Calculations on Pd3Si [I4/mcm, tetragonal] with DFT-PBEsol yield a heat of formation of -0.60 eV atom⁻¹. As measured, Pd3Si (Pnma) has a formation enthalpy of -253 kJ/mol (298 K).

Calculations on Mg2VN3 [C2/m, monoclinic] with DFT-r2SCAN yield a heat of formation of -1.04 eV atom⁻¹.

Calculations on KAuI2 [C2/m] with r²SCAN+rVV10 yield a heat of formation of -0.77 eV atom⁻¹.

With r²SCAN+rVV10, we obtain for BaCoRuP2 [I-4m2] a heat of formation of -0.97 eV atom⁻¹.

Calculations on Sr3N [P63/mcm, hexagonal] with rev-vdW-DF2 yield a heat of formation of -0.49 eV atom⁻¹.

With DFT-HSE06, we obtain for gamma-Sn3N4 a heat of formation of 0.23 eV atom⁻¹.

Calculations on Rb3AsSe4 [R3c, rhombohedral] with DFT-r2SCAN yield a heat of formation of -0.97 eV atom⁻¹.

Calculations on RbK2Au3As2 [R-3m, rhombohedral] with r²SCAN+rVV10 yield a heat of formation of -0.56 eV atom⁻¹.

With r²SCAN+rVV10, we obtain for ThGe3 [Cmcm, orthorhombic] a heat of formation of -0.47 eV atom⁻¹.

Calculations on Cs4Cu3Cd5Sb15 [R3, rhombohedral] with r²SCAN+rVV10 yield a heat of formation of -0.28 eV atom⁻¹.

Calculations on CuGe2P3 [Cc, monoclinic] with DFT-r2SCAN yield a heat of formation of -0.14 eV atom⁻¹.

With HSE06+D3, we obtain for Li2ZrP2 [P-3m1, trigonal] a heat of formation of -1.13 eV atom⁻¹.

Calculations on TaNbSe6 [P21/m] with r²SCAN+rVV10 yield a heat of formation of -0.76 eV atom⁻¹.

Calculations on HfAuSi [Pnma, orthorhombic] with DFT-PBEsol yield a heat of formation of -0.64 eV atom⁻¹.

Calculations on HoCuSnCl6 [P3, trigonal] with DFT-r2SCAN yield a heat of formation of -1.65 eV atom⁻¹.

With r²SCAN+rVV10, we obtain for AlSnTe [R-3m, rhombohedral] a heat of formation of -0.25 eV atom⁻¹.

Calculations on RbAg3Nb4O12 [Cm, monoclinic] with DFT-r2SCAN yield a heat of formation of -2.24 eV atom⁻¹.

Calculations on LuIn5P6S24 [C2, monoclinic] (NSP calculation) with r²SCAN+rVV10 yield a heat of formation of -0.57 eV atom⁻¹.

With r²SCAN+rVV10, we obtain for BaZnS2 [Cmc21, orthorhombic] a heat of formation of -1.70 eV atom⁻¹.

Calculations on LiZnSiPN4 [Pc, monoclinic] with r²SCAN+rVV10 yield a heat of formation of -1.03 eV atom⁻¹.

Calculations on RbNi3HgS2 [R-3m, rhombohedral] with DFT-r2SCAN yield a heat of formation of -0.53 eV atom⁻¹.

With r²SCAN+rVV10, we obtain for PbGe4SiTe6 [P3m1, trigonal] a heat of formation of -0.05 eV atom⁻¹.

With DFT-r2SCAN, we obtain for MgZr4C3 [R-3m, rhombohedral] a heat of formation of -0.80 eV atom⁻¹.

With DFT-r2SCAN, we obtain for Li2Ba2CeO5 [C2/m] a heat of formation of -2.87 eV atom⁻¹.

Calculations on AsP [R3m, rhombohedral] with DFT-r2SCAN yield a heat of formation of 0.06 eV atom⁻¹.

With HSE06+D3, we obtain for GaTeCl [P3m1, trigonal] a heat of formation of -0.80 eV atom⁻¹.

Calculations on CaTl2Pb [P4/mmm, tetragonal] with DFT-PBEsol yield a heat of formation of -0.31 eV atom⁻¹.

Calculations on La2Rh2Au [Cmmm] with DFT-r2SCAN yield a heat of formation of -0.80 eV atom⁻¹.

Calculations on SrMgHg2 [Fm-3m, cubic] with DFT-r2SCAN yield a heat of formation of -0.42 eV atom⁻¹.

With DFT-r2SCAN, we obtain for LaCoGe2 [Cmcm, orthorhombic] a heat of formation of -0.65 eV atom⁻¹.

Calculations on Na4HgP2 [R-3m, rhombohedral] with DFT-HSE06 yield a heat of formation of -0.42 eV atom⁻¹.

With r²SCAN+rVV10, we obtain for CdAlBr4 [P-3, trigonal] a heat of formation of -1.10 eV atom⁻¹.